Calculated properties

Formula	Case	Method	Remark	Result
Ru(0001)-(1×1)-H with H in all fcc hollows	C atom (in C2H2F3O2; bonded to 3 F and C) of reacted CF3COOH (turned into C2H2F3O2 (with H from the slab, on Ru)), θ = 0.99 nm⁻²	r2SCAN on r2SCAN+rVV10 geometries	other products may be lower	ground-state Bader charge of C 1.88 e; C Bader charge (core-hole state, incl. hole charge) 0.88 e; Bader electrons gained by the adsorbate upon core-hole creation (overestimates the charge transfer) 0.40
α-cristobalite SiO2 (101) with silanol number α_OH = 4.9 nm⁻² (single silanols)	C atom (in a molecule with no bond to the surface; bonded to H and 2 C; one of 3 alike) of intact adsorbed pyridine, θ = 0.61 nm⁻²	r2SCAN on r2SCAN+rVV10 geometries	-	ground-state Bader charge of C 0.07 e; C Bader charge (core-hole state, incl. hole charge) -1.22 e; Bader electrons gained by the adsorbate upon core-hole creation (overestimates the charge transfer) 0.07; spread of the C 1s initial-state shifts across like atoms (highest minus lowest) 0.34 eV
Mo(110) surface with a 1/2 ML (2×1) oxygen overlayer in threefold sites	C atom (in CH3; bonded to 3 H, and to 3 Mo of the surface) of reacted HfCp2Me2 (split into C11H13Hf (on O) and CH3 (on Mo)), θ = 0.89 nm⁻²	r2SCAN on r2SCAN+rVV10 geometries	other products may be lower	ground-state Bader charge of C -0.51 e; C Bader charge (core-hole state, incl. hole charge) -1.25 e; Bader electrons gained by the adsorbate upon core-hole creation (overestimates the charge transfer) 0.58
HfO2(-111) (monoclinic, fluorinated, F coverage 18.3 nm⁻²)	C atom (bonded to H and 2 C; one of 5 alike) of intact adsorbed aniline, θ = 0.76 nm⁻²	r2SCAN on r2SCAN+rVV10 geometries	the surface is metastable, as it has a lower form; a bond of the surface opens	ground-state Bader charge of C -0.04 e; C Bader charge (core-hole state, incl. hole charge) -1.24 e; Bader electrons gained by the adsorbate upon core-hole creation (overestimates the charge transfer) 0.10; spread of the C 1s initial-state shifts across like atoms (highest minus lowest) 0.29 eV
Si(110), with one H on each top Si atom	C atom (in CHF2; bonded to H and 2 F, and to Si of the surface) of reacted CF2 (turned into CHF2 (with H from the slab, on Si)), coverage 0.80 per nm²	r2SCAN on r2SCAN+rVV10 geometries	other products may be lower	ground-state Bader charge of C 0.55 e; C Bader charge (core-hole state, incl. hole charge) -0.01 e; Bader electrons gained by the adsorbate upon core-hole creation (overestimates the charge transfer) 0.33